Computed values

polar orthorhombic (Pca21) HfO2 with Gd on 6.25% of the cation sites and compensating vacancies on 1.56% of the O sites, clamped to the polar phase's (111) plane at +3% biaxial strain, in its own lowest orientation, one quasi-random Hf30Gd2O63 cell / r2SCAN+rVV10 / ECN(Gd) 6.5 / mean bond length around Gd 2.317 Å / ECN(Hf) 6.4 / mean bond length around Hf 2.136 Å / ECN(O) 3.3 / mean bond length around O 2.144 Å
gas-phase NbF₅ + GeH₂ → Nb(GeH₂F)F₄ insertion intermediate, total spin 0, having both the existing and the new bonds / ωB97X-D3(BJ) / r(Nb–F) of the scissile bond 2.22 Å / Mayer bond order of the Nb–F bond broken in the reaction 0.31 / Nb-Ge internuclear distance for the bond formed in going from reactants to products 2.59 Å / Mayer bond order of the Nb–Ge bond formed in the reaction 0.89 / Ge-F internuclear distance for the bond formed in going from reactants to products 1.88 Å / Mayer bond order of the Ge–F bond formed in the reaction 0.57
amorphous In-Zn oxide (In:Zn = 1:5), O atom (bonded to 4 Zn; 3.02 Å from the defect) at an O vacancy (charge 0; the missing O was bonded to 1 In and 3 Zn; nearest metals Zn at 1.7 Å, Zn at 1.9 Å, Zn at 2.0 Å, In at 2.6 Å and Zn at 3.1 Å) / DFT-r2SCAN (remark: such values missed their lab check; a learned potential made the glass; it may ionize in a larger cell) / C_Q(¹⁷O) 2.77 MHz / electric-field-gradient (EFG) asymmetry η 0.39
encounter complex for gas-phase conversion of Hf(CH₃)Cl₃ and Al(CH₃)₃ into Hf(CH₃)₂Cl₂ and Al(CH₃)₂Cl by ligand exchange, singlet state / ωB97M-V//ωB97X-D3(BJ) (remark: not checked against measurements) / enthalpy relative to the separated reactants at 298 K -76.4 kJ mol⁻¹